monoclinic Pb<sub>6</sub>S<sub>4</sub>SeTe in Cm, monoclinic, neutral v<sub>Pb</sub> (next to 5 S), 36-atom cell; TASK; computed largest gap near E<sub>F</sub>: 1.842 eV; computed ε(lowest unoccupied) − ε(highest occupied): 0.000 eV
orthorhombic CaYZn<sub>4</sub> in Immm, orthorhombic, neutral v<sub>Ca</sub>, 24-atom cell; r2SCAN+rVV10+SOC; average DOS within approximately ±0.4 eV of the Fermi level: 0.599 states/eV per atom